Computed values

[vdW-DF3-opt1] trigonal SnGeSi4 in P-3m1, neutral native Ge interstitial (Ge_i), 36-atom cell, from the pure elements (remark: doubtful: it includes the strain energy of another functional's geometry): formation energy = 2.8 eV
[SevenNet-0 (machine-learned potential)] monoclinic In3Al2P3Sb2 in Cm, neutral P vacancy (VP) (next to 1 Al and 3 In), 30-atom cell, from the pure elements: formation energy = 1.9 eV
[r²SCAN] tetragonal MgSc2Pt2 in P4/mbm, neutral Pt vacancy (VPt), 30-atom cell, from the pure elements: formation energy = 2.4 eV
[LDA] tetragonal K5PdO2I in P4/mmm, neutral I vacancy (VI), 36-atom cell, from the pure elements (remark: doubtful: it includes the strain energy of another functional's geometry): formation energy = 5.0 eV
[r2SCAN+D4] orthorhombic Cs2ZnSi in Cmcm, neutral Cs vacancy (VCs), 32-atom cell, from the pure elements: formation energy = 0.9 eV
[rev-vdW-DF2] Hf4VC5 in I4/mmm, neutral Hf vacancy (site 2 of 2), 50-atom cell, from the pure elements (remark: doubtful: it includes the strain energy of another functional's geometry): formation energy = 8.8 eV
[GGA-PBEsol] monoclinic PbSnSSe in Cm, neutral Se vacancy (VSe) (site 2 of 2), 36-atom cell, from the pure elements (remark: doubtful): formation energy = 2.1 eV
[r2SCAN+D3(BJ)-ATM] Ta2Nb2MoSe10 in R3m, neutral Ta vacancy (site 2 of 2), 45-atom cell, from the pure elements (remark: doubtful: it includes the strain energy of another functional's geometry): formation energy = 4.6 eV
[GGA-PBEsol] cubic Mg6GaO8 in Fm-3m, neutral O vacancy (VO) (5-fold site), 30-atom cell, from the pure elements: formation energy = 0.6 eV
[r2SCAN+D3(BJ)] triclinic Zr2Ti4MoN7 in P-1, neutral N vacancy (VN) (next to 1 Mo, 4 Ti and 1 Zr), 42-atom cell, from the pure elements (remark: doubtful: the cells may differ in a second way, such as a distortion that only some of them made, so their differences needn't come from the stated change): formation energy = 2.8 eV
[r²SCAN] hexagonal YCo3Cu2 in P6/mmm, neutral B interstitial (B_i), 36-atom cell, from the pure elements: formation energy = 0.6 eV
[PET-OMAD-S (machine-learned potential)] hexagonal Ag2Al in P-62m, neutral Al vacancy (VAl) (site 1 of 2), 27-atom cell, Al-rich: formation energy = 0.9 eV
[GGA-PBEsol] orthorhombic YZr3N4 in Cmmm, neutral Zr vacancy (VZr) (site 1 of 2), 32-atom cell, from the pure elements (remark: doubtful): formation energy = 4.7 eV
[optB88-vdW] Zr3Nb2CN4 in Cm, neutral Zr vacancy (site 2 of 3), 30-atom cell, from the pure elements (remark: doubtful: it includes the strain energy of another functional's geometry): formation energy = 2.6 eV
[MACE-MPA-0 (machine-learned potential)] rhombohedral NaLi2BiBr6 in R3, neutral native Bi interstitial (Bi_i), 40-atom cell, from the pure elements: formation energy = 1.1 eV
[r²SCAN] cubic Fr2ScTlBr6 in Fm-3m, neutral antisite Sc on the Br sublattice (ScBr), 30-atom cell, from the pure elements: formation energy = 6.2 eV
[r²SCAN] rhombohedral BaCaCuAl in R3m, neutral Al vacancy (VAl), 28-atom cell, from the pure elements: formation energy = 1.0 eV
[HSE] Ba2Ag4BiAs3 in P-4m2, neutral Kr interstitial, 30-atom cell, from the pure elements (remark: doubtful: it includes the strain energy of another functional's geometry): formation energy = 4.1 eV
[r2SCAN+rVV10] tetragonal AgAlSiTe4 in I-4, neutral Si vacancy (VSi), 35-atom cell, from the pure elements (remark: doubtful: it includes the strain energy of another functional's geometry): formation energy = 2.6 eV
[LDA] rhombohedral Cd6HgS5Se2 in R3m, neutral S vacancy (VS) (site 3 of 5), 42-atom cell, from the pure elements (remark: doubtful: it includes the strain energy of another functional's geometry): formation energy = 3.2 eV
[r²SCAN] monoclinic HfZr4Nb2N7 in Cm, neutral N vacancy (VN) (site 4 of 7), 42-atom cell, from the pure elements: formation energy = 2.4 eV
[r²SCAN] tetragonal NbRu5NiAl5 in I-4m2, neutral Al vacancy (VAl) (site 2 of 3), 24-atom cell, from the pure elements: formation energy = 4.2 eV
[r2SCAN+D3(BJ)] monoclinic HfTi2SnS8 in P2/m, neutral native Hf interstitial (Hf_i), 24-atom cell, from the pure elements: formation energy = -3.2 eV
[OFR2] rhombohedral ZrV3C4 in R-3m, neutral C vacancy (Vac_C) (next to 3 V and 3 Zr), 32-atom cell, from the pure elements (remark: doubtful: it includes the strain energy of another functional's geometry): formation energy = 0.7 eV
[HSE] orthorhombic Ba2Ag4Ga3Al in C222, neutral Ag vacancy (VAg) (site 1 of 3), 30-atom cell, from the pure elements (remark: doubtful: it includes the strain energy of another functional's geometry): formation energy = 0.7 eV
[SevenNet-0 (machine-learned potential)] orthorhombic Ti3WMo2B4 in Amm2, neutral Mo vacancy (VMo), 30-atom cell, from the pure elements: formation energy = 2.9 eV
[GGA-PBEsol] orthorhombic CsRbHgSn in Amm2, neutral Hg vacancy (VHg), 32-atom cell, from the pure elements: formation energy = 1.2 eV
[OFR2] cubic Au3In in Pm-3m, neutral Au vacancy (VAu), 32-atom cell, Au-rich (remark: doubtful: it includes the strain energy of another functional's geometry): formation energy = 0.1 eV
[PET-MAD-S 1.6 (machine-learned potential)] In5GaN5Sb in P3m1, neutral N vacancy (site 2 of 5), 36-atom cell, from the pure elements: formation energy = 1.4 eV
[GGA-PBEsol] tetragonal Ba2AuInO4 in P4/mmm, neutral Ba vacancy (VBa), 32-atom cell, from the pure elements: formation energy = 6.8 eV
[PBEsol+D3(BJ)] HgZn2STe2 in P3m1, neutral Hg vacancy, 24-atom cell, from the pure elements (remark: doubtful: it includes the strain energy of another functional's geometry): formation energy = 1.0 eV
[GGA-PBEsol] orthorhombic RbBeF3 in P212121, neutral H interstitial (H_i), 40-atom cell, from the pure elements: formation energy = 2.4 eV